Calculated properties

AM05 predicts that ScAgGa [P-6m2, hexagonal] has a V/N of 18.0 A^3/atom.
HSE06 hybrid DFT gives Ta3Pd2Zn [P4mm, tetragonal] (using the Zr3Pd2Zn cell parameters) a density of states within about 0.2 eV of the Fermi energy of 0.443 states/eV per atom.
r2SCAN meta-GGA gives FrRb2TaO4 [I-42m, tetragonal] (remark: without LO-TO splitting) a highest Γ-point phonon frequency of 832 cm-1.
SOGGA predicts that MgLa2SnO6 [R-3] has a formation enthalpy of -2.86 eV/atom.
r2SCAN+SOC gives RuAuZn2 [P4/mmm, tetragonal] a density of states within about 0.2 eV of the Fermi energy of 0.363 states/eV per atom and a ⟨v_F⟩ of 5.532 10⁵ m/s.
HSE06 hybrid DFT predicts that Ti6Ga2N [I4/mmm, tetragonal] has a density of states within about 0.2 eV of the Fermi energy of 0.622 states/eV per atom.
r2SCAN meta-GGA predicts that AgCdAlS3 [Cm] has a formation enthalpy of -0.87 eV/atom.
HSE06 hybrid DFT predicts that NaSnH [P21/m, monoclinic] has a calculated E_gap of 0.34 eV.
DFT-LDA gives BiRhCl6 [C2, monoclinic] (remark: doubtful: it includes the strain energy of another functional's geometry) a formation enthalpy of -0.98 eV/atom.
HSE06 hybrid DFT gives Li4Ba2Ca2SbAs3 [Cm] a ρ_calc of 4.093 g/cm^3, a mean nearest-neighbour distance of 2.845 Å, a lattice parameter along the a axis of 17.98 Å, a cell parameter along the b axis of 4.599 Å, a c-axis length of 7.982 Å and a lattice angle β of the conventional cell of 116.3 degrees.
WC predicts that lithium aluminum disulfide (LiAlS2) [P63/mmc, hexagonal] has a conduction-band effective mass of 0.50 m_e.
HSE06 hybrid DFT gives SrCu2O2 [I41/amd, tetragonal] (+1.5% (001) biaxial strain, out-of-plane dimension fixed) a calculated lowest direct bandgap of 3.329 eV. Experimentally, unstrained SrCu2O2 (tetragonal, I41/amd) has an optical gap of 3.3 eV (direct, approximate).
r2SCAN meta-GGA gives GaAl2As3 [I-4m2, tetragonal] (under uniaxial strain of +1% in the [001] direction) an average transverse strain of -0.309 %.
SevenNet-0 (machine-learned potential) predicts that Ca2TlIO6 [R3, rhombohedral] (remark: without LO-TO splitting) has a highest Γ-point phonon frequency of 624 cm-1.
DFT (PBEsol) gives Fe4HfSi3 [P4/mmm, tetragonal] a V/N of 11.3 A^3/atom.
r2SCAN meta-GGA gives MoTeS4 [P2/m] (+3% biaxial strain in the (100) plane) a density of states within about 0.2 eV of the Fermi energy of 0.182 states/eV per atom, a degree of spin polarisation around E_F of 99.91 % and a highest spin moment of any atom of 1.775 Bohr magnetons.
EAM (force field) predicts that Ti2AlAg [P4/mmm, tetragonal] (remark: without LO-TO splitting) has a highest Γ-point phonon frequency of 268 cm-1.
DFT (PBEsol) gives Hg2Cd2Se3Te [Pm, monoclinic] ((100) in-plane biaxial strain of +0.75%) a V/N of 30.2 A^3/atom.
LC-ωPBE+SOC predicts that strontium metasilicate (SrSiO3) [R-3, rhombohedral] has a calculated E_gap of 12.51 eV.
DFT (PBEsol) gives V8Ir [I4/mmm, tetragonal] a V/N of 13.0 A^3/atom.
SevenNet-l3i5+D3(BJ) (machine-learned potential) gives BaSrCa2Si2 [Pmn21, orthorhombic] a compression modulus of 36 GPa.
r2SCAN meta-GGA predicts that Ni5PdB6 [Cm, monoclinic] has a density of states within about 0.4 eV of the Fermi energy of 0.275 states/eV per atom.
DFT (PBEsol) predicts that Nb3Ru4Al [I4/mmm, tetragonal] has a V/N of 14.9 A^3/atom.
DFT (PBEsol) gives Al3GaSi2O10 [Pnn2, orthorhombic] a calculated lowest direct bandgap of 4.416 eV.